- TlIn [Imma], (110) surface, 5.6 Å film: PBE workfunction 3.86 eV
- ZrTi2 [P-6m2]: r²SCAN V/N 18.9 Å³ per atom
- lithium niobite (LiNbO₂), (11-20) slab, d_slab = 4.3 Å: r²SCAN avg. NN distance rNN 1.934 Å, slab thickness between the outermost nuclei 2.911 Å, minimum interatomic distance 1.904 Å
- HfReS2Se2 [P-6m2], As substituting for Se, under +2.4% of biaxial strain in the (0001) plane (on the ordered crystal's own axes), 1 in 8: rev-vdW-DF2 energy of substitution 1.95 eV
- ordered Sn₀.₅Ge₀.₅O₂(1 0 0) surface [Cmmm, No. 65], d_slab = 6.5 Å: PBE ionization potential (IP) 8.11 eV
- ZrSiC2 [R3m], neutral Zr-on-Si antisite, 28-atom cell, from the pure elements: PBE (remark: doubtful: it includes the strain energy of another functional's geometry) energy of formation -0.21 eV
- Y₂ZnS₄ [Fd-3m, No. 227]: r²SCAN (remark: doubtful: it includes the strain energy of another functional's geometry) formation energy per atom -1.95 eV atom⁻¹
- AlB₂N₃ [I-4m2, No. 119]: HSE06@PBE computed minimum direct band gap 5.016 eV
- B1 lead telluride(1 1 0) surface, d_slab = 13.6 Å: PBE0@PBE ionization potential (IP) 5.31 eV; vs expt.: PbTe (Fm-3m): ionisation energy 5 eV (sum of gap and electron affinity)
- InGaAlN₃ [P3m1, No. 156], Cd_{In} center (site 1 of 2), site fraction 1/6: LDA (remark: doubtful: it includes the strain energy of another functional's geometry) energy of substitution 1.79 eV
- ordered Si₀.₅Ge₀.₁Sn₀.₄ [R3m, No. 160], P_{Si} center (site 4 of 5), 20% P doping: r²SCAN (remark: doubtful) density of states within about 0.4 eV of the Fermi energy 0.184 states/eV per atom
- Sn2GeSi [P-4m2]: r²SCAN cell parameter a 4.297 Å, length of lattice vector c 6.051 Å